Computed values

hexagonal Na2OsO4 [P-62m, #189], (11-20) slab, terminated by 2 Na, with 2 O beneath, from the bulk band edges / r2SCAN / electron affinity (EA) 2.96 eV
monoclinic lanthanum vanadate (LaVO4) [P21/c, #14], (011) slab, O-terminated, with O and LaV beneath, from the bulk band edges / r2SCAN / electron affinity (EA) 3.57 eV
orthorhombic BaBiO2Cl [Cmcm, #63], (101) slab, terminated by 0.5 Cl (out of BaBiCl), with O, BaBiCl0.5 (out of BaBiCl) and O beneath, from the bulk band edges / HSE06 / electron affinity (EA) 2.07 eV
AlSiP3 [Pnma], (100) surface, ending in 3 P over Al2Si2, from the bulk band edges / HSE06 / electron affinity (EA) 4.90 eV